{"compound": "tetragonal perovskite O3SnSr", "system": "+3% (100) biaxial strain, out-of-plane dimension fixed", "method": "rigid-ion Morse (force field)", "energy difference ΔE with respect to the unstrained lattice [meV per atom]": 25.28, "⟨σ∥⟩ (tension positive) [GPa]": 9.344}
{"compound": "Ce2Cl2MnN2", "space_group": "#139", "system": "uniaxial strain ε = +3% along [001]", "method": "MACE-MPA-0 (machine-learned potential)", "energy difference ΔE with respect to the unstrained lattice [meV per atom]": 0.171, "applied uniaxial stress (σ > 0 for tension) [GPa]": -0.497}
{"compound": "Al2GaInN12Sc8", "space_group": "#2", "system": "-1.5% (001) biaxial strain", "method": "r2SCAN", "energy difference ΔE with respect to the unstrained lattice [meV per atom]": 8.229, "⟨σ∥⟩ (tension positive) [GPa]": -8.339}
{"compound": "W2MoCo", "space_group": "Fm-3m", "system": "+1.6% uniaxial strain along [111], other dimensions held", "method": "SevenNet-0 (machine-learned potential)", "energy difference ΔE with respect to the unstrained lattice [meV per atom]": 3.831, "applied uniaxial stress (σ > 0 for tension) [GPa]": 5.079}
{"compound": "rock-salt NSc", "space_group": "#225", "system": "+4.5% (001) biaxial strain", "method": "SCAN", "energy difference ΔE with respect to the unstrained lattice [meV per atom]": 53.14, "⟨σ∥⟩ (tension positive) [GPa]": 15.82}
{"compound": "Ga2In2SSe3", "space_group": "#156", "system": "+1.5% (0001) biaxial strain", "method": "PBE+D3(BJ)", "energy difference ΔE with respect to the unstrained lattice [meV per atom]": 3.010, "⟨σ∥⟩ (tension positive) [GPa]": 1.259}
{"compound": "Hg5S4Te", "space_group": "I-4m2", "system": "+1% biaxial strain in the (100) plane", "method": "r2SCAN", "energy difference ΔE with respect to the unstrained lattice [meV per atom]": 1.240, "⟨σ∥⟩ (tension positive) [GPa]": 0.736}
{"compound": "AlN", "system": "uniaxial strain ε = -1% along [11-20]", "method": "MEAM (force field)", "energy difference ΔE with respect to the unstrained lattice [meV per atom]": 0.641, "applied uniaxial stress (σ > 0 for tension) [GPa]": -2.019}